We ran DFT (PBEsol) on a single Cl atom adsorbed on Pd(100) and found that its nearest-neighbour distance to Pd at the saddle point for the most facile hop is 2.32 Å, its transition-state height above the clean surface's topmost atom, for the lowest-barrier hop is 1.89 Å, its q_Bader(TS), lowest-barrier hop is -0.36 e and its Hirshfeld spin moment (absolute value) of the diffusing adatom at the top of the lowest hopping barrier is 0.00 μ_B.